Computed values

With r2SCAN meta-GGA, we obtain for tetragonal NbPd₉Au₂ [P4/mmm] an imaginary part of the interband dielectric function at 0.5 eV of 91, an imaginary part of the interband dielectric function at 0.75 eV of 76, an imaginary part of the interband dielectric function at 1 eV of 59, an imaginary part of the interband dielectric function at 1.25 eV of 40, an imaginary part of the interband dielectric function at 1.5 eV of 40 and an imaginary part of the interband dielectric function at 2 eV of 23.